Simulation summary

SbBO3, Ti incorporated on the Sb sublattice in a sheet, 1 of 6 replaced | r2SCAN+D3(BJ) (remark: doubtful) | calculated widest gap near the Fermi level: 2.009 eV
TaV2Ge2 (No. 127) | DFT-r2SCAN | volume: 14.8 Å³ per atom
Ge8SSe6Te (P1) | DFT-HSE06 | calculated widest gap near the Fermi level: 0.369 eV | calculated gap between filled and empty levels: 0.369 eV
CrPd14Te (No. 123), neutral Pd vacancy (site 4 of 5), 32 atoms/cell | DFT-HSE06 | density of states within about 0.4 eV of the Fermi level: 0.660 states/eV per atom | spin polarisation near the Fermi level: 38.13 % | largest spin moment on one atom: 3.719 μB